Simulation summary

At the HSE06 ΔSCF on r2SCAN+rVV10 geometries level, a surface Hf atom (bonded to 6 O, and to F of the adsorbate; 1.2 Å below the adsorbate-free surface's top heavy atom) beside reacted XeF2 (split into Xe (on Hf) and 2 × F (on Hf)) on clean m-HfO₂(001) (coverage 0.95 per nm²) (remark: its lab check passed, but had no case like this; the surface is metastable, as it has a lower form; other products may be lower; less sure for a transition metal in a compound) shows a XPS chemical shift of Hf 4f7/2 from the substrate component of 0.01 eV.